Computed values

1. AgIn4GaSe8 in P-42m: r²SCAN+rVV10 shifted to the HSE06 gap ordinary refractive index at 589 nm 2.83, refractive index n in the crystallographic c direction at λ = 589 nm 3.00
2. C$_{17}$H$_{20}$O in Cc, no. 9: r²SCAN+rVV10 shifted to the HSE06 gap n(589 nm) at 20° from c 1.64, b-axis refractive index at 589 nm 1.75, real part of the refractive index at 589 nm with the electric field 18° off the a axis 1.80
3. BaGeReO$_6$ in P312, no. 149: r²SCAN shifted to the HSE06 gap ordinary refractive index at 589 nm 2.50, refractive index n in the crystallographic c direction at λ = 589 nm 2.06
4. Na$_2$TiCl$_6$ in R$\bar{3}$, no. 148: r²SCAN+rVV10 shifted to the HSE06 gap ordinary refractive index at 589 nm 1.98, refractive index n in the crystallographic c direction at λ = 589 nm 1.99
5. C$_5$H$_{12}$GaN in P2$_1$/c, no. 14: r²SCAN+rVV10 shifted to the HSE06 gap real part of the refractive index at 589 nm with the electric field 8° off the a axis 1.64, b-axis refractive index at 589 nm 1.66, refractive index at 589 nm nearly normal to the ab plane 1.66
6. Ba$_4$Nb$_2$O$_9$ in P$\bar{3}$m1, no. 164: r²SCAN shifted to the HSE06 gap ordinary refractive index at 589 nm 2.06, refractive index n in the crystallographic c direction at λ = 589 nm 2.02
7. AcAgSeS in R$\bar{3}$m, no. 166: r²SCAN+rVV10 shifted to the HSE06 gap ordinary refractive index at 589 nm 2.81, refractive index n in the crystallographic c direction at λ = 589 nm 2.71
8. SrCuO2 in Cmcm: r²SCAN shifted to the HSE06 gap index of refraction for a-polarized light (589 nm) 1.83, b-axis refractive index at 589 nm 2.03, refractive index n in the crystallographic c direction at λ = 589 nm 2.89
9. TlPO$_2$F$_2$ in Cmcm, no. 63: r²SCAN+rVV10 shifted to the HSE06 gap index of refraction for a-polarized light (589 nm) 1.75, b-axis refractive index at 589 nm 1.67, refractive index n in the crystallographic c direction at λ = 589 nm 1.70
10. A-type Lu2O3 in P-3m1: r²SCAN shifted to the HSE06 gap ordinary refractive index at 589 nm 2.07, refractive index n in the crystallographic c direction at λ = 589 nm 2.03 [experiment: Lu2O3 (C, Ia-3): refractive index = 1.927 (at 589 nm); Lu2O3 (Ia-3): refractive index = 1.9349 (at 589 nm)]
11. YBiO$_4$ in I4$_1$/a, no. 88: r²SCAN shifted to the HSE06 gap ordinary refractive index at 589 nm 2.44, refractive index n in the crystallographic c direction at λ = 589 nm 2.33
12. DyAl$_3$Cl$_{12}$ in P3$_1$12, no. 151: r²SCAN+rVV10 shifted to the HSE06 gap ordinary refractive index at 589 nm 1.65, refractive index n in the crystallographic c direction at λ = 589 nm 1.64
13. NaAlGe$_2$O$_6$ in C2/c, no. 15: r²SCAN shifted to the HSE06 gap index of refraction for a-polarized light (589 nm) 1.64, b-axis refractive index at 589 nm 1.64, index of refraction at 589 nm for light polarized perpendicular to the ab-plane 1.65
14. C$_4$H$_6$HgN$_8$ in I4$_1$/a, no. 88: r²SCAN+rVV10 shifted to the HSE06 gap ordinary refractive index at 589 nm 1.76, refractive index n in the crystallographic c direction at λ = 589 nm 1.72
15. SrLaAuS3 in P21/m: r²SCAN+rVV10 shifted to the HSE06 gap refractive index at 589 nm nearly normal to the ab plane 2.73, b-axis refractive index at 589 nm 2.74, real part of the refractive index at 589 nm with the electric field 4° off the a axis 3.06
16. Ni$_6$OF$_{11}$ in P1, no. 1: r²SCAN+U shifted to the HSE06 gap real part of the refractive index at 589 nm with the electric field 44° off the a axis 1.57, n(589 nm) at 41° from c 1.68, real part of the refractive index at 589 nm with the electric field 46° off the a axis 1.69
17. CuAlSnS4 in Imma: r²SCAN shifted to the HSE06 gap index of refraction for a-polarized light (589 nm) 3.05, b-axis refractive index at 589 nm 2.96, refractive index n in the crystallographic c direction at λ = 589 nm 3.05
18. AlSb$_2$Te$_2$BrCl$_4$ in C2/c, no. 15: r²SCAN+rVV10 shifted to the HSE06 gap real part of the refractive index at 589 nm with the electric field 20° off the a axis 2.71, n(589 nm) at 12° from c 3.15, b-axis refractive index at 589 nm 3.75
19. Cs2WSCl5 in I4mm: r²SCAN+U+rVV10 shifted to the HSE06 gap ordinary refractive index at 589 nm 2.00, refractive index n in the crystallographic c direction at λ = 589 nm 2.45
20. K$_2$La$_2$PaS$_6$ in C2/m, no. 12: r²SCAN+rVV10 shifted to the HSE06 gap index of refraction at 589 nm for light polarized perpendicular to the ab-plane 2.07, index of refraction for a-polarized light (589 nm) 2.69, b-axis refractive index at 589 nm 2.74
21. TbTmSi$_2$O$_7$ in C2, no. 5: r²SCAN shifted to the HSE06 gap n(589 nm) at 4° from c 1.69, b-axis refractive index at 589 nm 1.74, refractive index n for 589 nm light polarised nearly normal to the b–c plane 1.75
22. C$_{16}$H$_{28}$N$_2$O$_5$S in P1, no. 1: r²SCAN+rVV10 shifted to the HSE06 gap real part of the refractive index at 589 nm with the electric field 44° off the a axis 1.59, n(589 nm) at 29° from c 1.61, real part of the refractive index at 589 nm with the electric field 56° off the a axis 1.64
23. SrMg$_2$Bi$_2$ in C2/m, no. 12: r²SCAN shifted to the HSE06 gap + SOC n(589 nm) at 6° from c 4.36, b-axis refractive index at 589 nm 4.16, refractive index n for 589 nm light polarised nearly normal to the b–c plane 5.04
24. C6H9NO7S in P-1: r²SCAN+rVV10 shifted to the HSE06 gap index of refraction at 589 nm along a principal axis tilted 15° from b 1.50, real part of the refractive index at 589 nm with the electric field 41° off the a axis 1.80, n(589 nm) at 38° from c 1.84
25. NaZnPuO$_5$ in C2/c, no. 15: r²SCAN shifted to the HSE06 gap b-axis refractive index at 589 nm 2.32, real part of the refractive index at 589 nm with the electric field 19° off the a axis 2.32, n(589 nm) at 45° from c 2.41
26. MnP$_2$O$_8$ in C2/c, no. 15: r²SCAN+U shifted to the HSE06 gap n(589 nm) at 5° from c 1.89, b-axis refractive index at 589 nm 1.91, refractive index n for 589 nm light polarised nearly normal to the b–c plane 2.07
27. KGaP4O12 in C2/m: r²SCAN shifted to the HSE06 gap real part of the refractive index at 589 nm with the electric field 38° off the a axis 1.53, b-axis refractive index at 589 nm 1.53, n(589 nm) at 27° from c 1.54
28. NaMg2TiF8 in Cmmm: r²SCAN+U shifted to the HSE06 gap index of refraction for a-polarized light (589 nm) 1.44, b-axis refractive index at 589 nm 1.41, refractive index n in the crystallographic c direction at λ = 589 nm 1.44
29. Ba$_2$ZnSi$_2$S$_7$ in C2/c, no. 15: r²SCAN+rVV10 shifted to the HSE06 gap real part of the refractive index at 589 nm with the electric field 34° off the a axis 2.21, n(589 nm) at 11° from c 2.23, b-axis refractive index at 589 nm 2.24
30. AuAsTe in Pca21: r²SCAN+rVV10 shifted to the HSE06 gap index of refraction for a-polarized light (589 nm) 3.67, b-axis refractive index at 589 nm 5.45, refractive index n in the crystallographic c direction at λ = 589 nm 5.15
31. Cs$_2$BeGeSe$_4$ in Fddd, no. 70: r²SCAN+rVV10 shifted to the HSE06 gap index of refraction for a-polarized light (589 nm) 2.29, b-axis refractive index at 589 nm 2.12, refractive index n in the crystallographic c direction at λ = 589 nm 2.12
32. SrBi$_2$SnO$_6$ in R3, no. 146: r²SCAN shifted to the HSE06 gap ordinary refractive index at 589 nm 2.32, refractive index n in the crystallographic c direction at λ = 589 nm 2.26